When the reaction [C2H3O2]* + Mo(NtBu)2(NMe2)2 → NMe2* + [C2H3O2]Mo(NtBu)2(NMe2) (Mo(NtBu)2(NMe2)2 = bis(tert-butylimido)bis(dimethylamido)molybdenum) at a full inhibitor layer of acetic acid (bound by AcOH + NH2* → C2H3O2* + NH3; 4.3 per nm²) on a-Si3N4 with 4.3 NH2/nm² and 4.3 NH/nm² (1.16 nm² supercell, gas pressure 10 Pa) is calculated with transition-state theory on rev-vdW-DF2//r2SCAN+rVV10 (remark: not checked against measurements; an unconfirmed saddle; crowded by its periodic images; its edge-sharing tetrahedra may be unusually reactive; one patch of a glass that a learned potential made; other bonds change too; the slab has a lower form; with estimated vibrations), the log10 of the net rate per site in s⁻¹, ignoring competing reactions (150 °C) is -24.6, the log10 of the net rate per site in s⁻¹, ignoring competing reactions (250 °C) is -20.9 and the log10 of the net rate per site in s⁻¹, ignoring competing reactions (350 °C) is -18.4.
We ran r2SCAN+rVV10 on the band of the O-H stretch of OH bonded to Si (the lower in wavenumber of 2 such; one mode per cell) at the reacting site after the step Hf-O-H* + HfCl4 → Hf-O-HfCl3* + HCl (earlier: HfCl4 binds at O-H and loses Cl as HCl, then H2O replaces the grafted group's Cl with OH, releasing HCl (three times)) on (101)-oriented alpha-cristobalite SiO2 with 4.9 Q3 Si-OH surface sites per nm² (cell area 1.6 nm²) (remark: not checked against measurements; the product may have lower forms) and found that its infrared intensity (per cell, field normal to the surface) is 11 km/mol.
We ran transition-state theory on r2SCAN+rVV10 on (cyclopentadienyl)tris(dimethylamido)hafnium adsorbed on a full inhibitor layer of pyrrole (bound by pyrrole → C4H4N* + ½ H2; 4.0 per nm²), less one molecule per cell, on clean Cu(111) (1.48 nm² supercell, gas pressure 10 Pa) (remark: not checked against measurements; with estimated vibrations) and found that its log10 of the equilibrium fractional coverage by the intact molecule, ignoring reactions (250 °C) is -4.8.
When EtNH2 adsorbed on bare Co(0001) (adsorbed as the whole molecule, 1.19 per square nanometre) is calculated with r2SCAN+rVV10, the deformation energy of the surface is 0.12 eV, the deformation energy of the adsorbate is 0.02 eV, the interaction energy of the deformed adsorbate and surface is -1.36 eV and the nonlocal dispersion term of the adsorption energy is -0.29 eV.
When the reaction H2* → 2 H* on Ru(0001) precovered with 1.3 (EtCp) per nm² (1.59 nm² cell) is calculated with rev-vdW-DF2 (remark: this method missed its lab check on clean surfaces' barriers; the clean surface's cell may differ in width), the energy of the transition state less that on the clean surface, both relative to the gas is 0.05 eV.
When a Ti dopant on a Cu site in CuAl2 (copper dialuminide) (space group I4/mcm) is calculated with PBEsol + defect scattering theory (remark: not checked against measurements), the residual resistivity in the dilute limit (averaged over directions) is 14.3 μΩ cm per at.%.
When Au (single atom) / free-standing pristine 1L 1H-NbS2 is calculated with RPBE on rev-vdW-DF2 geometries (remark: the same calculation in r2SCAN+rVV10 missed its lab check), the binding energy (at its deepest site, against the free atom, positive if bound) is 1.14 eV and the energy relative to the free atom (at the transition state for passing through) is 1.80 eV.
We ran PBE0-D3(BJ)//ωB97X-D3(BJ) on gaseous MoClBr3 (name: tribromochloromolybdenum) (remark: not checked against measurements) and found that its vertical ionization energy is 8.59 eV, its adiabatic ionization energy is 8.49 eV, its vertical electron affinity is 2.10 eV, its adiabatic electron affinity is 2.78 eV and its anion vertical detachment energy is 3.40 eV.
When a Ge dopant on a Zn site in wurtzite zinc oxide (q = +2, defect density 1×10²⁰ cm⁻³, without phonon-carrier scattering) is calculated with PBEsol (partly with r2SCAN force constants) + T-matrix and Boltzmann transport (remark: the same calculation in r2SCAN missed its lab check on dopants that give free carriers; the defect's scattering is probably a little low), the lattice thermal conductivity at 300 K (perpendicular to c) is 35.7 W/(m K) and the lattice thermal conductivity at 300 K (along c) is 38.3 W/(m K).
We ran HSE06 on O-vacancy defect near the interface between Al2O3 and Al0.25Ga0.75N(0001) (3.0 Å into amorphous Al2O3 from interface 1 (Ga face, (0001), of Al0.25Ga0.75N), site bonded to 4 Al) (remark: one site in one model) and found that its net spin moment (charge state +1) is 1 μB, its shortest distance across the vacancy, Al-Al (charge state +1) is 2.62 Å and its largest Hirshfeld spin of one atom, on Al (charge state +1) is 0.19 μB.
When an O atom (bonded to 2 In, 1 Ga and 1 Zn; 3.64 Å from the defect) at interstitial H (charge +1; as a hydroxyl; nearest metals In at 2.5 Å, In at 2.7 Å, In at 2.7 Å, In at 2.7 Å and Zn at 2.7 Å) in amorphous oxide with a metal composition of In:Ga:Zn = 2:2:1 is calculated with r2SCAN (remark: not checked against measurements; a learned potential made the glass; includes a lasting rearrangement of the glass; without the cell's charged background, about 0.2 eV higher per unit of positive charge; with the core hole its sign may differ), the initial-state O 1s binding-energy shift (relative to its element's mean in the defect-free film) is -0.29 eV and the initial-state O 1s binding-energy shift (relative to the same atom without the defect) is -0.02 eV.
When an As dopant on a Zn site in ZnInGaO4 (indium gallium zinc oxide) (space group R3m) (ordered approximant, net defect charge +1 e, 1×10²⁶ defects/m³, e-ph scattering omitted) is calculated with HSE06 (partly with r2SCAN force constants) + T-matrix and Boltzmann transport (remark: the same calculation in r2SCAN missed its lab check on dopants that give free carriers; the real, disordered material conducts heat much less well), the mean phonon-defect scattering rate from the mass change alone (0.5 THz) is 0.00010 ns⁻¹, the mean phonon-defect scattering rate from the mass change alone (1 THz) is 0.0018 ns⁻¹, the mean phonon-defect scattering rate from the mass change alone (1.5 THz) is 0.010 ns⁻¹, the mean phonon-defect scattering rate from the mass change alone (2 THz) is 0.044 ns⁻¹, the mean phonon-defect scattering rate from the mass change alone (3 THz) is 0.63 ns⁻¹ and the mean phonon-defect scattering rate from the mass change alone (4 THz) is 2.9 ns⁻¹.
We ran ωB97M-V//ωB97X-D3(BJ) on the gas-phase dissociative ionization e⁻ + TaCl5(PH3) → TaCl4(PH3)⁺ + Cl + 2 e⁻ (remark: not checked against measurements) and found that its thermochemical threshold energy at 0 K is 10.49 eV.
We ran PBEsol on Ca-doped polar orthorhombic ZrO2 (Pca2₁) with Ca on 3.12% of cation sites and charge-compensating vacancies on 1.56% of O sites ((111) film, -1% biaxial strain, Zr31CaO63 SQS cell, homogeneous polarization switching with polar and spacer layers interchanged) (remark: the same calculation in r2SCAN+rVV10 missed its lab check; real films switch at far lower fields) and found that its intrinsic coercive field from the path's steepest slope (forward) is 8.0 MV/cm and its intrinsic coercive field from the path's steepest slope (backward) is 6.3 MV/cm.
We ran transition-state theory on r2SCAN+rVV10 on bis(tert-butylimido)bis(dimethylamido)molybdenum adsorbed on a full inhibitor layer of acetic acid (bound by AcOH → C2H3O2* + ½ H2; 5.6 per nm²), less one molecule per cell, on TiN(100) (clean surface) (1.78 nm² supercell, gas pressure 10 Pa) (remark: not checked against measurements; with estimated vibrations) and found that its log10 of the equilibrium fractional coverage by the intact molecule, ignoring reactions (250 °C) is -5.7.
We ran LDA on P42/nmc-phase HfO2 whose cation sites are 12.5% Sm and whose O sites are 3.12% vacant, the vacancies compensating the dopant (no applied stress, one SQS realization with cell contents Hf28Sm4O62) (remark: the same calculation in r2SCAN+rVV10 missed its lab check; the tetragonal cell is distorted, and is tetragonal only on average; nearer to cubic than to tetragonal) and found that its energy relative to the polar Pca21 phase is -27.9 meV per formula unit.
We ran r2SCAN on a Ru dopant on a Ti site in TiSi2 (titanium disilicide) (space group Fddd) (chemical potentials bounded by the elemental phases or spontaneous vacancy formation, competing compounds not considered) (remark: not checked against measurements) and found that its solution energy (Ti-rich, Ru from bulk Ru) is 0.40 eV and its solution energy (Si-rich, Ru from bulk Ru) is -1.19 eV.
We ran RPBE on r2SCAN geometries on W on Ta's site in amorphous TaB2 (mean over sites) (remark: not checked against measurements; a learned potential made the glass; sites were chosen for an easy hop of the host's atom) and found that its binding energy to a neighbouring Ta vacancy (positive if they attract) is -0.05 eV, its barrier to hop into a neighbouring Ta vacancy is 1.70 eV and its activation energy of the vacancy hop relative to Ta's own (barrier difference less binding) is -0.08 eV.
When a C interstitial in monoclinic hafnium oxide (net magnetization 0 μB (q = 0), 1 μB (q = -1), metastable geometry for q = 0) is calculated with HISS (remark: a lower electronic state was found; one charge is never the lowest (negative U); such values missed their lab check), the vertical emission energy if radiative (electron capture at charge 0) is 0.69 eV and the vertical photoionization energy (electron release from charge -1) is 3.85 eV.
When an O atom (bonded to 2 In and 2 Zn; 3.63 Å from the defect) at an O vacancy holding two H (charge +2; as one H on metal and a hydroxyl; the missing O was bonded to 2 In and 2 Zn; nearest metals Zn at 1.9 Å, In at 2.0 Å, In at 2.3 Å, Zn at 3.0 Å and Zn at 3.5 Å) in non-crystalline In-Zn oxide of metal composition In:Zn = 1:2 is calculated with r2SCAN (remark: such values missed their lab check; a learned potential made the glass), the quadrupole coupling C_Q of ¹⁷O is 2.50 MHz and the field-gradient asymmetry η is 0.86.
We ran r2SCAN+rVV10 on the reaction Zr(OCH3)* + F* + CH3OH(g) → Zr(OCH3)2* + HF(g) at a top Zr atom (originally bonded to already come out onto the surface, 6.4 Å from its site, and has 6 F) on fluorinated monoclinic ZrO2(-111), with 18.0 F per nm² (in a rebuilt form of the surface, 1.33 nm² cell) (remark: not checked against measurements; includes a rearrangement of the surface; the surface has many rebuilt forms, and lower ones may exist; the surface is metastable, as it has a lower form) and found that its reaction energy of the ligand's uptake is -0.02 eV.
We ran r2SCAN on PBEsol geometries on randomly placed N vacancies in Ta2N (space group P-3m1) (6.1 per 100 lattice sites, or 18% of the N sites) (remark: a cell changed shape, which a film might not allow) and found that its density of states at the Fermi level is 0.45 states/(eV atom).
We ran r2SCAN ΔSCF on r2SCAN+rVV10 geometries on a surface Al atom (bonded to 3 N, and to Cl of the adsorbate; 0.1 Å above the adsorbate-free surface's top heavy atom) beside reacted BCl3 (split into BCl2 (on Al and N) and Cl (on Al)) on pristine AlN (10-10) facet (surface coverage 1.08 nm⁻²) (remark: its lab check passed, but had no case like this; other products may be lower) and found that its core-level Al 2p3/2 binding-energy shift (relative to the substrate's own line) is 0.17 eV, its initial-state part of the Al 2p3/2 shift (relative to the substrate's own line) is 0.01 eV and its final-state (screening) part of the Al 2p3/2 shift (relative to the substrate's own line) is 0.16 eV.
We ran PBEsol on rescaled r2SCAN geometries on a free-standing 0.95 nm diameter [110] nanowire of TaAs (space group I41md) (20 atoms per repeat, as Ta10As10, 300 K, current along the wire) (remark: not checked against measurements; partly reconstructed from the ideal cut) and found that its ballistic conductance (Fermi level shifted by -0.2 eV) is 1.99 G₀, its ballistic conductance (Fermi level shifted by -0.1 eV) is 1.90 G₀, its ballistic conductance (Fermi level shifted by +0.1 eV) is 2.10 G₀ and its ballistic conductance (Fermi level shifted by +0.2 eV) is 1.46 G₀.
When gaseous RhO3 (name: rhodium trioxide) is calculated with r2SCAN-D4//ωB97X-D3(BJ) (remark: not checked against measurements; a ground state's spin is unsure), the adiabatic ionization energy is 11.20 eV.
We ran PBEsol ΔSCF on r2SCAN+rVV10 geometries on an I atom (bonded to Si and Ni of the surface; one of 2 alike) of reacted SiI4 (split into I2Si (on Ni and Si) and 2 × I (on Ni and Si)) on bare NiSi(010), in the setting Pnma, whose b is the shortest axis (coverage 0.89 per nm²) (remark: its lab check passed, but had no case like this; the thin slab distorts; the surface is metastable, as it has a lower form; other products may be lower) and found that its core-level I 3d5/2 binding energy (from the Fermi level, calibrated to one measured line) is 619.55 eV.
When the gas-phase reaction AlMe → Al + Me is calculated with CCSD(T)//PBE0-D3(BJ) (remark: not checked against measurements), the bond dissociation enthalpy at 298 K is 295.3 kJ/mol.
We ran LAK on Zn3Au6Sr2 (space group R-3c) (after r2SCAN structural relaxation) and found that its ballistic conductance per area (across the (0001) plane) is 0.427 ×10¹⁵ S/m², its ballistic conductance per area (across the (10-10) plane) is 0.400 ×10¹⁵ S/m², its ballistic conductance per area (across the (11-20) plane) is 0.397 ×10¹⁵ S/m² and its ballistic conductance per area (across the (10-11) plane) is 0.405 ×10¹⁵ S/m².
We ran PBE0-D3(BJ)/SMD//B3LYP-D4 on the aqueous cleavage of the Ge-Ge bond of Ge(GeH3)(SiH3)(OH)-GeH3 (a cluster model of SiGe) by water (3 further explicit waters, in pure water, direct path with no adduct) (remark: this method missed its lab check) and found that its Gibbs energy of the reactant complex relative to the separated reactants (25 °C) is 11.1 kJ/mol, its Gibbs energy of the transition state relative to the separated reactants (Ge-O forms, Ge-Ge breaks and H transfer, 25 °C) is 143.1 kJ/mol and its Gibbs energy of the product complex relative to the separated reactants (25 °C) is 27.5 kJ/mol.
We ran transition-state theory on HSE06-D3(BJ)//r2SCAN+rVV10 on the reaction [C4H9O3P]H* + Ru(EtCp)2 → [C4H9O3P]Ru(EtCp)* + EtCpH (Ru(EtCp)2 = bis(ethylcyclopentadienyl)ruthenium) at a full inhibitor layer of butylphosphonic acid (bound by BuPO3H2 + OH* → PC4H10O3* + H2O; 4.7 per nm²) on amorphous Ta2O5 with 4.7 OH/nm² (1.27 nm² supercell, gas pressure 10 Pa) (remark: not checked against measurements; from a constrained structure, not a true saddle; one patch of a glass that a learned potential made; the final products' energy is unknown; the slab has a lower form; with estimated vibrations) and found that its log10 of the net rate per site in s⁻¹, ignoring competing reactions (150 °C) is -70.8, its log10 of the net rate per site in s⁻¹, ignoring competing reactions (250 °C) is -57.7 and its log10 of the net rate per site in s⁻¹, ignoring competing reactions (350 °C) is -48.8.
We ran rev-vdW-DF2 on substitutional Zn at a site 4.4 Å below the W(110) surface and found that its height of Zn above the clean surface's top atoms is -4.45 Å, its displacement of Zn from the lattice site is 0.03 Å, its distance from Zn to the nearest W is 2.75 Å, its Bader charge of Zn is 0.00 e and its largest displacement of a host atom is 0.05 Å.
We ran harmonic transition-state theory on r2SCAN+rVV10//rev-vdW-DF2 on Al(N(CH3)2)(Me-amd)* → Al(N(CH3)2)* + Me-amd* on the Al/Sc-terminated Al3Sc(111) surface (Me-amd: N,N'-dimethylacetamidinate) (remark: the same calculation in rev-vdW-DF2 missed its lab check on barriers; DFT didn't follow the whole path) and found that its log10 of the forward rate constant in s⁻¹ (200 °C) is -0.8, its log10 of the forward rate constant in s⁻¹ (300 °C) is 1.3, its log10 of the forward rate constant in s⁻¹ (400 °C) is 2.7 and its log10 of the backward rate constant in s⁻¹ (300 °C, per site at unit coverages) is 5.3.